Computed values

Task: estimate the BEEF-vdW result for intermetallic CrRu₃ (space group No. 221).
Answer: incompressibility 281 GPa

Task: estimate the GGA-PBEsol result for intermetallic TaW₂Ti₄Nb₂ (space group No. 12).
Answer: incompressibility 172 GPa

Task: estimate the SevenNet-0+D3(BJ) (machine-learned potential) result for Sr₃Sc₄O₉ (strontium scandium oxide) (space group No. 146).
Answer: incompressibility 132 GPa

Task: estimate the EAM (force field) result for intermetallic TiPdPt₆ (space group No. 12).
Answer: incompressibility 256 GPa

Q: What does PET-OMat-S (machine-learned potential) give for Co₃AgPt₂Sb₆ (cobalt silver platinum antimonide) (space group No. 148)?
A: The incompressibility is 111 GPa.

Q: What does r2SCAN meta-GGA give for intermetallic Ni₄Zn₃ (space group No. 139)?
A: The incompressibility is 158 GPa.

Q: What does GGA-PBEsol give for Ag₂Sb₂MnTe₆ (space group No. 12)?
A: The incompressibility is 46 GPa.

Task: estimate the PET-OMat-S (machine-learned potential) result for Ag₂HgSnSe₂Te₂ (space group No. 5).
Answer: incompressibility 37 GPa

Q: What does r2SCAN meta-GGA give for Nb₃WAl₂C₂ (niobium tungsten aluminum carbide) (space group No. 156)?
A: The incompressibility is 194 GPa.

Q: What does r2SCAN meta-GGA give for intermetallic SrIn (space group No. 221)?
A: The incompressibility is 30 GPa.

Task: estimate the r2SCAN meta-GGA result for intermetallic Zr₂CrMnFe₂ (space group No. 63) (remark: doubtful).
Answer: incompressibility 102 GPa

Task: estimate the GGA-PBEsol result for RuNi₂AlC (ruthenium nickel aluminum carbide) (space group No. 123).
Answer: incompressibility 242 GPa

Task: estimate the PET-OMAD-S (machine-learned potential) result for Sr2IrPt3Al4 (space group P-4m2).
Answer: incompressibility 105 GPa

Q: What does PET-MAD-S 1.6 (machine-learned potential) give for In4Ga2P5As (space group P3m1)?
A: The incompressibility is 66 GPa.

Q: What does Stillinger-Weber (force field) give for Hg2Zn4S3Se3 (space group P3m1)?
A: The incompressibility is 73 GPa.

Task: estimate the SevenNet-0 (machine-learned potential) result for Zn₈S₆TeSe (space group No. 6).
Answer: incompressibility 61 GPa

Q: What does GGA-PBEsol give for Cu₂TeSe₆ (space group No. 162)?
A: The incompressibility is 80 GPa.

Q: What does GGA-PBEsol give for In₄B₂Sb₃As₃ (space group No. 115)?
A: The incompressibility is 61 GPa.

Task: estimate the SevenNet-0 (machine-learned potential) result for intermetallic Pd₄NiAuSn₂ (space group No. 47).
Answer: incompressibility 140 GPa

Task: estimate the SevenNet-0 (machine-learned potential) result for FePdAl2 (space group P4/mmm).
Answer: incompressibility 156 GPa

Q: What does HSE06 hybrid DFT give for intermetallic HfTi₂Ga₄ (space group No. 71)?
A: The incompressibility is 125 GPa.

Task: estimate the PET-OMat-S+D3(BJ) (machine-learned potential) result for ErSBr (space group No. 59) (remark: doubtful: the cell is unstable against strain in DFT).
Answer: incompressibility 24 GPa

Task: estimate the GGA-PBEsol result for Cs₂YScSe₄ (cesium yttrium scandium selenide) (space group No. 164).
Answer: incompressibility 40 GPa

Q: What does MACE-MPA-0 (machine-learned potential) give for CrCo5 (space group P4/mmm)?
A: The incompressibility is 211 GPa.

Task: estimate the r2SCAN meta-GGA result for Ba₃Sr₃Pb₂SbGe₃ (space group No. 5).
Answer: incompressibility 32 GPa

Task: estimate the MACE-MPA-0+D3(BJ) (machine-learned potential) result for Pb₂SnTiO₆ (lead tin titanium oxide) (space group No. 225).
Answer: incompressibility 169 GPa

Q: What does HSE06 hybrid DFT give for Ba₂VInAl₂S₈ (space group No. 111) (keeping the Sr₂VInAl₂S₈ lattice)?
A: The incompressibility is 46 GPa.

Q: What does SevenNet-0 (machine-learned potential) give for Rb2LaInTe4 (space group P2/m)?
A: The incompressibility is 21 GPa.

Task: estimate the GGA-PBEsol result for Bi2ScS4Cl (space group C2/m).
Answer: incompressibility 53 GPa

Q: What does r2SCAN meta-GGA give for TiSe (titanium selenide) (space group No. 187)?
A: The incompressibility is 124 GPa.

Task: estimate the GGA-PBEsol result for intermetallic WIr₂Co (space group No. 40).
Answer: incompressibility 359 GPa

Q: What does PET-OMat-S (machine-learned potential) give for intermetallic V₂PtNi₃ (space group No. 123)?
A: The incompressibility is 201 GPa.